Task: estimate the PET-OMat-S (machine-learned potential) result for Rb6PAs [P-6m2].
Answer: K0 11 GPa

Q: What does PET-OMat-S (machine-learned potential) give for V3AlC2 [P63/mmc]?
A: The K0 is 187 GPa.

Task: estimate the SevenNet-l3i5 (machine-learned potential) result for W.
Answer: K0 322 GPa
When it is measured, the bulk modulus is 300 GPa (single crystal, from single-crystal elastic constants).

Q: What does PBEsol give for Ge?
A: The K0 is 68 GPa.
In the lab, it shows a bulk modulus of 75 GPa (diamond, 300 K).